{"formula": "Ti-Cu-Al compound TiCu4Al", "sg": "F-43m", "xc": "DFT (PBEsol)", "lowest optical phonon at the zone centre (negative if imaginary) [cm⁻¹]": 66.10, "electron-phonon coupling constant λ": 0.423, "electrons' mean free path at 300 K [nm]": 3.209}
{"formula": "Ba2ScSbO6", "sg": "Fm-3m", "xc": "N12", "remark": "without LO-TO splitting", "highest zone-center phonon frequency [cm-1]": 760}
{"formula": "strontium nickel ruthenium germanide SrNiRuGe2", "sg": "I-4m2", "case": "+3% biaxial strain in the (001) plane", "xc": "HSE06 hybrid DFT", "theoretical band gap [eV]": 0.00}
{"formula": "Sn2P2Te5", "sg": "P-3m1", "xc": "BEEF-vdW", "volume [Å³/atom]": 29.9}
{"formula": "Ni-Cu-In compound NiCuIn4", "sg": "P4/mmm", "xc": "HSE12s+SOC", "theoretical band gap [eV]": 0.00}
{"formula": "HfMoS3Te", "sg": "P3m1", "case": "on the lattice of TiMoS3Te", "xc": "rVV10", "density of states within about 0.2 eV of the Fermi level [states/eV per atom]": 0.321}
{"formula": "Hg4Se3Te", "sg": "R3m", "xc": "r2SCAN meta-GGA", "lattice constant a [Å]": 4.443, "lattice constant c [Å]": 43.52, "density [g/cm³]": 7.814, "mean distance to the nearest neighbour [Å]": 2.693}
{"formula": "AuCu3In2", "sg": "Amm2", "xc": "HSE06 hybrid DFT", "density of states within about 0.2 eV of the Fermi level [states/eV per atom]": 0.218}
{"formula": "LiCa2NTe", "sg": "P4/mmm", "xc": "r2SCAN meta-GGA", "lattice constant a [Å]": 4.888, "lattice constant c [Å]": 4.268, "density [g/cm³]": 3.725, "mean distance to the nearest neighbour [Å]": 2.480}
{"formula": "Sn2GeSi", "sg": "Fmm2", "xc": "HSE06 hybrid DFT", "remark": "doubtful: it includes the strain energy of another functional's geometry", "formation energy [eV/atom]": 0.21}
{"formula": "PbGeO4", "sg": "I41md", "xc": "SCAN+rVV10", "remark": "doubtful: it includes the strain energy of another functional's geometry", "formation energy [eV/atom]": -1.35}
{"formula": "Nb-Cu compound NbCu", "sg": "P4/mmm", "xc": "PET-OMat-S (machine-learned potential)", "formation energy [eV/atom]": 0.10}
{"formula": "M-type lutetium tantalate", "case": "-2.4% biaxial strain in the (001) plane", "xc": "PET-MAD-S 1.6 (machine-learned potential)", "energy relative to the unstrained cell [meV/atom]": 12.23, "mean in-plane stress, positive in tension [GPa]": -7.176}
{"formula": "Ga5N2As3", "sg": "Imm2", "xc": "HSE06 hybrid DFT", "formation energy [eV/atom]": -0.26}
{"formula": "alpha-tin", "sg": "Fd-3m", "xc": "DFT-LDA", "density of states within about 0.2 eV of the Fermi level [states/eV per atom]": 0.088}
{"formula": "yttrium indium oxide Y4In2O", "sg": "I4/mmm", "xc": "MACE-MPA-0 (machine-learned potential)", "lowest optical phonon at the zone centre (negative if imaginary) [cm⁻¹]": 63.02}